DFT results

Within r2SCAN meta-GGA, N_O near the a-HfO2/a-InGa3Zn2O8 interface (a-InGa3Zn2O8 side, 1.5 Å from interface 1, local coordination 2 Ga + 1 Hf) (remark: one site in one model; a metastable level in HSE06; the glass itself may hold the carrier; includes a wider rearrangement of the stack; not converged with the cell's size; its depth differs with its charge; the same calculation in HSE06 missed its lab check) is found to have a transition level above valence band of amorphous InGa3Zn2O8 (+4/+1) of 1.65 eV.
rock-salt MgO with 6 Be for Mg in 16 formula units (one quasi-random cell, stress-free, space group P1, pseudocubic axes a ≤ b ≤ c, single domain at 0 K and fixed strain) was studied in r²SCAN+rVV10 with PBEsol's Born charges and ε∞ (remark: not checked against measurements; the rock-salt cell is probably only metastable; the rock-salt cell is far from its ideal form; r2SCAN+rVV10 misses the rise in permittivity seen in real (Be,Mg)O films), where its permittivity between fields of ±1 MV/cm (along b) equals 15.6, its polarization induced by 1 MV/cm (along b, in the stiffer sense) equals 1.28 μC/cm², its energy density stored at 1 MV/cm (along b, in the stiffer sense) equals 0.64 J/cm³, its polarization induced by 1 MV/cm (along b, in the softer sense) equals 1.31 μC/cm² and its energy density stored at 1 MV/cm (along b, in the softer sense) equals 0.65 J/cm³.
Within HSE06 on r²SCAN geometries, an O atom (bonded to 4 In; 3.73 Å from the defect) at interstitial H (charge -1; as H on metal; nearest metals In at 1.9 Å, Zn at 2.0 Å, In at 2.2 Å, In at 3.0 Å and In at 3.4 Å) in amorphous In-Zn mixed oxide with a molar In-to-Zn ratio of 1:1 (remark: such values missed their lab check; a learned potential made the glass; usually not the lowest form at this charge; includes a lasting rearrangement of the glass) is found to have a quadrupole coupling C_Q of ¹⁷O of 3.17 MHz.
The band of the umbrella of CH3 bonded to N (mixed with the antisymmetric deformation of CH3 bonded to Si; 2 modes per cell) at the reacting site after the step SiMe3(NMe2) → SiMe3* + NMe2* on clean β-Ga2O3(010) surface (1.4 nm² supercell) was studied in DFT (PBEsol) (remark: such values missed their lab check in r2SCAN+rVV10; the product may have lower forms), where its harmonic wavenumber (intensity-weighted mean) equals 1394 cm-1.
Within DFT (PBEsol), polar orthorhombic HfO2 (space group Pca2_1) with 3.12% of the cations replaced by Mg and 6.25% by Nb (zero external stress, single Hf29Nb2MgO64 SQS cell, concerted ferroelectric switching by O migration across the cation layers via Pbcm) (remark: not checked against measurements) is found to have a switching barrier of 160.3 meV per formula unit, an energy of the reversed state relative to the start, with the dopants left in place of -1.6 meV per formula unit and a spontaneous polarization (half the charge switched along c) of 68.2 μC/cm².
Within HSE06 hybrid DFT, a Si dangling bond (backed by three Si, a centre of the Pb family) with N in place of the Si near the interface of Si2N2O/Si(001) interface (d_int = 0.9 Å (in Si, from interface #1)) (remark: one site in one model; the defect moves or rebonds away from this site) is found to have a net spin moment (charge state +2) of 0.00 μB, a length of the N atom's shortest bond, to Si (charge state +2) of 1.604 Å and an intrinsic atomic orbital (IAO) charge of the N atom (charge state +2) of -1.05 e.
Within r²SCAN-D4/SMD//B3LYP-D4, the silicon nitride wet-etch step in which aqueous HF with H3PO4 breaks the Si-N bond of the model cluster Si(NHSiH3)(NH2)2-NHSiH3 (3 additional explicit water molecules, 1 M preassociated etchant, associative pathway) (remark: this method missed its lab check) is found to have a Gibbs energy of the reactant complex relative to the separated reactants (25 °C) of -14.2 kJ/mol, a Gibbs energy of the first transition state relative to the separated reactants (Si-F forms, 25 °C) of 0.4 kJ/mol, a Gibbs energy of the first intermediate relative to the separated reactants (adduct, 25 °C) of -81.2 kJ/mol, a Gibbs energy of the second transition state relative to the separated reactants (Si-O forms, 25 °C) of -42.3 kJ/mol, a Gibbs energy of the second intermediate relative to the separated reactants (adduct, 25 °C) of -64.0 kJ/mol and a Gibbs energy of the third transition state relative to the separated reactants (2 H transfers, 25 °C) of -61.1 kJ/mol.
Within r²SCAN+rVV10, the etch step (*Si)(*SiH)2Si• + XeF2(g) → (*Si)(*SiH)2SiF + XeF(g) (the dangling bond taking F from XeF2) on Si(110):H (1 H per top Si) (1.25 nm² supercell) (remark: this method missed its lab check on barriers; a barrierless path may exist; other bonds change too; semilocal DFT tends to lower or remove radicals' barriers) is found to have a reverse barrier (from the adsorbed products) of 5.91 eV and an overall barrier (largest rise from any state to a later one, desorption included) of 2.92 eV.
Within r2SCAN meta-GGA, a Zn–vacancy defect pair (Zn(In)–V(In)) in bixbyite indium sesquioxide [#206] (at In sites with 6 O neighbors (average 2.18 Å) and 6 O neighbors (average 2.19 Å), spin moment 0 μB in the -2 charge state and 1 μB in the -3 charge state, with the -2 charge state in a metastable structure) (remark: one charge is never the lowest (negative U); a lower electronic state was found; the pair isn't bound at some charges; the host also self-traps holes; such energies were too low in their lab check) is found to have a vertical emission energy if radiative (hole capture at charge -3) of 0.31 eV.
Within DFT (PBEsol), an individual cobalt atom adsorbed on the (100) surface of copper under an equibiaxial compressive strain of 3% (remark: the same calculation in r2SCAN+rVV10 missed its lab check on metal adatoms) is found to have an adsorption energy from the free atom (negative if bound) of -3.676 eV.
Within r²SCAN+rVV10, Mn incorporated on the Ge sublattice (Mn(Ge)) in cristobalite-like germanium(IV) selenide [#122] is found to have a unpaired electrons (charge +1) of 2, a unpaired electrons (charge 0) of 3, a unpaired electrons (charge -1) of 4, a unpaired electrons (charge -2) of 5, a local moment on the Mn atom (charge +1, in its PAW sphere) of 2.95 μB and a local moment on the Mn atom (charge 0, in its PAW sphere) of 3.42 μB.
polar orthorhombic HfO2 (space group Pca2_1) with 6.25% of the cations replaced by Ca and 6.25% by W (stress-free, Hf28Ca2W2O64 SQS supercell, one configuration) was studied in DFT (PBEsol) (remark: not checked against measurements), where its lattice constant a equals 5.232 Å, its lattice constant b equals 5.027 Å and its lattice constant c equals 5.055 Å.
The etch step (*GeH)(*Si)2Si(OH) + HF(g) + H2O(g) → (*Si)2SiF(OH) + *GeH2 + H2O(g) (HF breaking the Si-Ge dimer bond, with H2O as the proton's relay) on (OH + H)/Si0.5Ge0.5(100) (one Si–OH and one Ge–H per dimer, alternate sides of the row) (scission of the 2.47 Å bond at the Si center initially coordinated by one O (1.66 Å), two Si (2.35, 2.36 Å) and one Ge (2.47 Å), 1.22 nm² cell) was studied in r²SCAN+rVV10 (remark: one random arrangement of the alloy), where its change in the cell's outward dipole (after the step, with any gaseous product gone, from the surface before the step) equals -0.08 e Å.
A Ca–N defect pair (Ca(Hf)–N(O)) in monoclinic hafnium dioxide (charge +1, spin 1, on the O site with 3 Hf at a mean 2.08 Å, about C1 symmetry, nucleus: Hf with 7 O at 2.06 to 2.30 Å and 1 N at 2.93 Å, 2.93 Å from the atom with the most spin) was studied in r²SCAN on HSE06 geometries (remark: the isotropic part lacks core polarization), where its isotropic ¹⁷⁷Hf hyperfine coupling a equals 7.92 MHz and its axial ¹⁷⁷Hf hyperfine coupling b (A∥ = a + 2b) equals 0.83 MHz.
Within DFT (PBEsol), the RP-type layered perovskite Ca4Zr3O10 ((001) film, -2% epitaxial strain, P21/c phase, ideal RP cell axes, a ≤ b) (remark: the same calculation in r2SCAN+rVV10 missed its lab check; the Ruddlesden-Popper cell can't hold tilts that may lower it; r2SCAN+rVV10 missed a lab check of how strain shifts anatase's soft mode) is found to have a soft-mode frequency along a of 122 cm-1, a soft-mode frequency along b of 122 cm-1, a soft-mode frequency along c of 72 cm-1, a soft-mode share of the ionic permittivity along a of 0.15, a soft-mode share of the ionic permittivity along b of 0.15 and a soft-mode share of the ionic permittivity along c of 0.49.
Within r²SCAN on HSE06 geometries, a Ca–H defect pair (Ca(Al)–H(i)) in corundum (aluminium oxide) (charge +2, spin 1, about C1 symmetry, nucleus: Ca with 6 O at 2.08 to 2.42 Å, part of the defect, 4.11 Å from the atom with the most spin) is found to have a quadrupole coupling eQVzz/h of ⁴³Ca of 4.84 MHz and a net spin on the atom (in its Voronoi cell) of 0.028 electrons.